Calculations on K2PbSSe (P21/m) with PBEsol yield a mean electron effective mass of 0.44 electron masses. Calculations on RbKAg₂Te₂ (P3̄m1) with PBEsol yield a mean electron effective mass of 0.06 electron masses. With r2SCAN+D3(BJ)-ATM, we obtain for RbNa₂SbO₄ (I4̄2m) a mean electron effective mass of 0.46 electron masses. With r2SCAN+D3(BJ)-ATM, we obtain for Ga₂BP₃ (P3m1) (remark: doubtful) a mean electron effective mass of 0.38 electron masses. Calculations on MgCd₂Zn₅O₈ (Pm) with AM05 yield a mean electron effective mass of 0.14 electron masses. Calculations on Cs₂CuAuCl₂Br₄ (I4/mmm) with HSEsol yield a mean electron effective mass of 0.57 electron masses. With TM, we obtain for AuGaGeSe4 (C2) a mean electron effective mass of 0.13 electron masses. Calculations on FrLiHgSe₂ (I4̄m2) with r2SCAN yield a mean electron effective mass of 0.15 electron masses. With TASK, we obtain for LaBiO₂Se (P2₁/m) a mean electron effective mass of 0.86 electron masses. With HSE06, we obtain for Ba5SrSO5 (Cm) a mean electron effective mass of 0.59 electron masses. With r2SCAN+rVV10, we obtain for La₂FeSnO₆ (R3̄) (remark: not the ground state) a mean electron effective mass of 1.80 electron masses. With rev-vdW-DF2, we obtain for SeS7 (P1) a mean electron effective mass of 0.67 electron masses. With PBEsol, we obtain for Ga₅P₂As₂Sb (C2) a mean electron effective mass of 0.05 electron masses. Calculations on AlGaPSb (Pm) with r2SCAN yield a mean electron effective mass of 0.17 electron masses. Calculations on Mg4MnCd3S4Te4 (Cm) with r2SCAN yield a mean electron effective mass of 0.22 electron masses. With PBEsol, we obtain for Bi2SnO5 (Cmc21) a mean electron effective mass of 0.49 electron masses. With rVV10, we obtain for a freestanding sheet of SnPtO₄ (C2/m) (1 ML) a mean electron effective mass of 0.69 electron masses. Calculations on Zr₃Ni₄BiAsSb₂ (I222) with r2SCAN yield a mean electron effective mass of 0.46 electron masses. With r2SCAN, we obtain for AgTaSe2S (Cmc21) (remark: doubtful: the gap is so narrow that the bands may be inverted) a mean electron effective mass of 0.60 electron masses. Calculations on NaCu₃ZrSe₂S₂ (Cmm2) with LDA yield a mean electron effective mass of 0.29 electron masses. With PBEsol+D3(BJ), we obtain for Sn₂S₃Se (P1̄) (remark: doubtful: differences from other cells or methods may come from unequal k-meshes, smearings or other settings) a mean electron effective mass of 0.39 electron masses. Calculations on LuAlH₄F₂ (I4/mmm) with r2SCAN yield a mean electron effective mass of 0.70 electron masses. With r2SCAN, we obtain for La2BiSbO8 (I-4) a mean electron effective mass of 0.65 electron masses. With rVV10, we obtain for ScPS₄ (scandium thiophosphate) (P1̄) a mean electron effective mass of 0.92 electron masses.